Computed values

Be3MgGe4P8 [No. 5], -2.25% biaxial strain in the (001) plane; DFT-HSE06; electron effective mass 0.34 m₀
tetrabromomethane [No. 121], at 2 GPa; SCAN+rVV10; electron effective mass 0.94 m₀
SnCuCl3 [No. 6]; WC; electron effective mass 0.61 m₀
Al8As3Sb5 [No. 160], at 8 GPa; DFT-r2SCAN; electron effective mass 0.35 m₀
carbon monoxide [No. 62]; LMBJ; electron effective mass 2.20 m₀
NbY3O7 [No. 62]; r²SCAN+D3(BJ)-ATM (remark: doubtful); electron effective mass 2.10 m₀
Zr5SnN8 [F-43m]; MVS; electron effective mass 0.38 m₀
NaAs4N3O6 [No. 191]; r²SCAN+D3(BJ); electron effective mass 0.41 m₀
CaPb2B2Se6 [No. 12]; DFT (LDA); electron effective mass 0.30 m₀
Ga2BaSe4 [No. 66], +2.25% biaxial strain in the (010) plane; DFT (LDA); electron effective mass 0.40 m₀
Li3NbS2Se2 [Cmm2], -1.6% biaxial strain in the (100) plane; SCAN; electron effective mass 1.72 m₀
C5H16N2O10P2 [No. 2], at 2 GPa; DFT (LDA) (remark: doubtful); electron effective mass 8.10 m₀